{"compound": "oxidative attack of H2O2 together with NH3 on the Si–Si bond of the silicon model cluster SiH(OH)2-SiH3 in water", "system": "3 additional explicit water molecules, 1 M preassociated etchant, stepwise oxidation", "method": "LC-ωPBE-D3(BJ)/SMD//B3LYP-D4", "remark": "this method missed its lab check", "Gibbs energy barrier at 25 °C (largest rise from the reactants or any minimum reached first) [kJ/mol]": 65.1, "log10 of the Eyring rate per bond in s⁻¹ (25 °C, 1 mol/L of preassociated etchant)": 1.4}
{"compound": "bare monoclinic HfO2 (-111) slab", "system": "band of the skeletal bend at N bonded to two C, Hf and Si (mixed with the skeletal bend at Si bonded to two C, N and O; one mode per cell) at the reacting site after the step SiMe2(NMe2)2 → SiMe2(NMe2)* + NMe2*, in-plane cell area of 1.3 nm²", "method": "rev-vdW-DF2", "remark": "not checked against measurements; the product may have lower forms", "infrared intensity (per cell, field normal to the surface) [km/mol]": 3.1}
{"compound": "diamond (C)", "system": "substitutional germanium impurity paired with a native carbon interstitial (Ge_{C}–C_{i}), charge +1, spin 1/2, about C1 symmetry, nucleus: C with 4 C at 1.47 to 1.58 Å, 2.24 Å from the atom with the most spin, mean of 2 alike", "method": "HSE06 hybrid DFT", "principal ¹³C hyperfine value (smallest in size) [MHz]": 22.8, "principal ¹³C hyperfine value (middle in size) [MHz]": 23.6, "principal ¹³C hyperfine value (largest in size) [MHz]": 32.9, "core-polarization part of the isotropic ¹³C hyperfine coupling [MHz]": -2.12}
{"compound": "2H-MoTe2", "space_group": "P63/mmc, No. 194", "system": "molybdenum-site silver (AgMo)", "method": "DD-RSH-CAM", "remark": "this charge state isn't settled", "distance from the Ag atom to its nearest neighbour, Te (charge +1) [Å]": 2.76, "displacement of the Ag atom from the lattice site (charge +1) [Å]": 0.01, "distance from the Ag atom to its nearest neighbour, Te (charge 0) [Å]": 2.69, "displacement of the Ag atom from the lattice site (charge 0) [Å]": 0.53, "distance from the Ag atom to its nearest neighbour, Te (charge -1) [Å]": 2.67, "displacement of the Ag atom from the lattice site (charge -1) [Å]": 0.55}
{"compound": "SiMe3(NHSiMe3) adsorbed on bare In0.5Ga0.5As(110)", "system": "coverage 0.51 per nm², intact", "method": "r2SCAN+rVV10", "remark": "the alloy is an ordered stand-in", "deformation energy of the surface [eV]": 0.27, "deformation energy of the adsorbate [eV]": 0.50, "interaction energy of the deformed adsorbate and surface [eV]": -1.69, "nonlocal dispersion term of the adsorption energy [eV]": -0.61}
{"compound": "Si", "system": "substitutional silver impurity (AgSi), net charge +1, S = 1 spin state, roughly Cs-symmetric", "method": "PBEsol on HSE06 geometries", "remark": "the ground state is unsure", "net spin on all the Ag atoms [electrons]": 0.26, "net spin on all the Si atoms [electrons]": 1.74}
{"compound": "NH2 adsorbed on fluorinated monoclinic ZrO2(001) with 7.5 bridging F per nm²", "system": "molecularly adsorbed at 0.93 per nm²", "method": "r2SCAN+rVV10", "remark": "not checked against measurements", "adsorption energy (negative if bound) [eV]": -1.26}
{"compound": "trivalent silicon defect bonded to three carbon atoms near the interface of SiO2 on the polar faces of 4H-SiC", "system": "0.8 Å into the 4H-SiC from interface 1, the Si face, (0001), of 4H-SiC against SiO2, total charge -1, reaction: Si-H → bare Si + H in a nearby bond", "method": "r2SCAN meta-GGA", "remark": "one path at one site in one model; more than one step, with one saddle converged; only H's modes are counted; the same calculation in HSE06 missed its lab check", "zero-point correction to the forward barrier (with hydrogen) [eV]": -0.088, "zero-point correction to the forward barrier (with deuterium) [eV]": -0.062, "zero-point correction to the reverse barrier (with hydrogen) [eV]": -0.077, "zero-point correction to the reverse barrier (with deuterium) [eV]": -0.055, "zero-point correction to the reaction energy (with hydrogen) [eV]": -0.010, "zero-point correction to the reaction energy (with deuterium) [eV]": -0.007}
{"compound": "layered hexagonal (held flat) Al0.67Sc0.33N with Zn on 8.33% of the cation sites and Ti on 8.33% of the cation sites", "system": "stress-free, one quasi-random Al24Sc16Ti4Zn4N48 cell", "method": "r2SCAN+rVV10", "remark": "the same calculation in HSE06 missed its lab check", "calculated band gap (counting any defect levels) [eV]": 0.88}
{"compound": "near-interface H interstitial at coherently strained Al0.5Ga0.5N on GaN(0001)", "system": "Al0.5Ga0.5N/GaN(000-1) (N face) interface 2, 5.1 Å into the GaN, 1 N bonded at q = +1, 3 Ga bonded at q = -1", "method": "HISS", "remark": "one site in one model; shallow levels aren't counted; its depth differs with its charge", "stable charge with the Fermi level at the VBM of GaN [e]": 1, "stable charge with the Fermi level at the CBM of GaN [e]": -1}
{"compound": "α-cristobalite SiO2(101), 2.4 nm⁻² OSiMe3 + 2.4 nm⁻² OH", "system": "one impact of a neutral 25 eV Ar atom, θ = 0°, aim point 0.1 Å from the topmost Si atom, impact parameters 0.87 Å to H at 2.2 Å above the top and 1.28 Å to C at 1.2 Å above the top, T = 0 K", "method": "r2SCAN molecular dynamics", "remark": "not checked against measurements; one trajectory, not a mean", "exit angle of the reflected Ar (from the normal) [degrees]": 39, "scattering angle of the reflected Ar (from its incident direction) [degrees]": 141, "exit angle of the CH3 ejected from the front (from the normal) [degrees]": 33}
{"compound": "Ru(EtCp)2 adsorbed on hydroxylated β-Ga2O3(010), with 5.8 terminal OH and 5.8 bridging OH per nm²", "system": "molecularly adsorbed at 0.73 per nm²", "method": "HSE06-D3//r2SCAN+rVV10", "remark": "not checked against measurements", "adsorption energy (negative if bound) [eV]": -1.07}
{"compound": "the reaction Ru(chd)(CO)3* + O* → Ru(chd)(CO)2* + CO2* on Ru(10-15) precovered with 5.9 O per nm²", "system": "1.69 nm² cell, chd: 1,3-cyclohexadiene", "method": "harmonic transition-state theory on r2SCAN+rVV10//rev-vdW-DF2", "remark": "the same calculation in rev-vdW-DF2 missed its lab check on clean surfaces' barriers; a ligand is bound by another atom than usual; the layer rearranges into a higher form than its reference, and a lower one may exist; an adsorbed state may be short-lived; the barrier may be far too high, as the path may not begin at the reactant's lowest pose; the search may have missed a lower arrangement of the layer; may be too fast, as any rise to the separated fragments isn't counted", "log10 of the forward rate constant in s⁻¹ (200 °C, per site at unit coverages)": -3.7, "log10 of the forward rate constant in s⁻¹ (300 °C, per site at unit coverages)": -0.7, "log10 of the forward rate constant in s⁻¹ (400 °C, per site at unit coverages)": 1.4}
{"compound": "substitutional Mg_Hf defect at the (100) 180° domain wall of Pca2_1 Hf0.5Zr0.5O2", "system": "tetragonal mode flipped across the wall, polar layers aligned, alternating cation planes along c, charge state -2, fractional position (0, 0, 0) in the non-polar parent cell, 1 defect per 51 Å² of wall", "method": "HSE06 on r2SCAN+rVV10 geometries", "remark": "not checked against measurements; the wall slides freely from some places; uncorrected for its images' field, which can attract the wall", "binding energy to the wall (positive if they attract) [eV]": 0.279}
{"compound": "aqueous cleavage of the Si-O bond of Si(OH)-O at a corner of the cube Si8O12, whose other corners bear H (a cluster model of SiO2) by water (helped by H3PO4)", "system": "associative attack at 1 molar etchant, with 3 more water molecules included explicitly", "method": "r2SCAN-D4/SMD//B3LYP-D4", "remark": "this method missed its lab check; in ωB97M-V/SMD it lies below a neighboring minimum, so is no barrier from that side", "Gibbs energy of the first transition state relative to the separated reactants (Si-O forms and 2 H transfers, 25 °C) [kJ/mol]": 73.9}
{"compound": "bixbyite In2O3", "system": "oxygen-site fluorine paired with a vacancy on the indium sublattice (FO–VIn), 6-fold O-coordinated In site, mean distance 2.19 Å, total magnetic moment 2 μB for q = +2 and 1 μB for q = +1", "method": "DD-r2SCAN", "remark": "the same atoms are lower as another defect; the host also self-traps holes; such values missed their lab check", "vertical emission energy if radiative (hole capture at charge +1) [eV]": 0.10, "vertical photoionization energy (hole release from charge +2) [eV]": 2.34}
{"compound": "atomic Co adsorbed on Al/Co-terminated CoAl(110) precovered with 2.2 I per nm²", "system": "in-plane cell area 0.91 nm²", "method": "optB88-vdW//rev-vdW-DF2", "remark": "the same calculation in rev-vdW-DF2 missed its lab check on clean surfaces; the program warned about an electronic state", "change in adsorption energy from the clean surface (positive if weaker) [eV]": 0.05}
{"compound": "gas-phase dissociative ionization e⁻ + Te(NHMe)(NEtMe) → Te(NEtMe) + NHMe⁺ (rearranged) + 2 e⁻", "method": "CCSD(T)//ωB97X-D3(BJ)", "remark": "not checked against measurements", "thermochemical threshold energy at 0 K [eV]": 8.00}
{"compound": "bare Pt(111) slab", "system": "N atom (in C6H18N3Ti; bonded to 2 C and Ti, and to Pt of the surface; one of 2 alike) of the adsorbed product of the step Ti(NMe2)4 → Ti(NMe2)3* + NMe2*, surface coverage 0.94 nm⁻²", "method": "PBEsol ΔSCF on r2SCAN+rVV10 geometries", "remark": "its lab check passed, but had no case like this; the program warned about the relaxation's electronic state; the product may have lower forms", "core-level N 1s binding energy (from the Fermi level, calibrated to one measured line) [eV]": 398.61}
{"compound": "H interstitial in an amorphous In-W mixed oxide (In:W = 5:1 by moles of metal)", "method": "r2SCAN meta-GGA", "remark": "a learned potential made the glass; not checked against measurements; leaves out levels buried in the valence band", "standard deviation over sites of the filled Kohn-Sham defect level (charge -1, as a hydroxyl beside two trapped electrons) [eV]": 0.21}
{"compound": "NbC", "space_group": "Fm-3m", "system": "Ir migration by the vacancy mechanism, on Nb's site, paired with a vacancy of Nb", "method": "r2SCAN meta-GGA", "remark": "not checked against measurements", "solute-vacancy binding energy (positive if they attract) [eV]": 0.31}
{"compound": "reaction SiH3CH3* → CH3* + SiH3* on Si-terminated tetragonal MoSi2(112) precovered with 8.1 Cl per nm²", "system": "in-plane cell area 1.24 nm²", "method": "harmonic transition-state theory on r2SCAN+rVV10//rev-vdW-DF2", "remark": "the same calculation in rev-vdW-DF2 missed its lab check on clean surfaces' barriers; the layer has a lower arrangement that the search missed; the surface itself rearranges; the layer rearranges into a higher form than its reference, and a lower one may exist; may include a further rebuilding of the surface", "log10 of the reaction probability per collision from the gas (300 °C, if the layer doesn't block it)": -25.1}
{"compound": "near-interfacial V_O in an amorphous HfO2/Al2O3 bilayer, both layers amorphous", "system": "layer: amorphous Al2O3, distance from interface 1: 3.0 Å, bonded atoms: 3 Al", "method": "HSE06 hybrid DFT", "remark": "one site in one model; a metastable level; the glass itself may hold the carrier; not converged with the cell's size; a lower structure may be missing; this method missed its lab check; includes rebonding", "vertical level above valence band of amorphous HfO2 (charge +1 to +2) [eV]": 1.86, "relaxation energy after the vertical transition (charge +1 to +2) [eV]": 2.87, "mass-weighted displacement ΔQ between the charge states (+2/+1) [amu^½ Å]": 16.9}
{"compound": "MgO", "system": "magnesium-site gallium paired with a vacancy on the magnesium sublattice (GaMg–VMg), charge 0, spin 1/2, about Cs symmetry, nucleus: O with 6 Mg at 2.08 to 2.14 Å, 2.94 Å from the atom with the most spin, mean of 2 alike", "method": "HSE06 hybrid DFT", "remark": "HSE06, which gave the structure, may spread the hole too far", "isotropic ¹⁷O hyperfine coupling a [MHz]": -2.13, "axial ¹⁷O hyperfine coupling b (A∥ = a + 2b) [MHz]": -4.88, "quadrupole coupling eQVzz/h of ¹⁷O [MHz]": -0.68, "field-gradient asymmetry η": 0.59, "net spin on the atom (in its Voronoi cell) [electrons]": 0.027, "net s spin on the atom (in its PAW sphere) [electrons]": 0.001}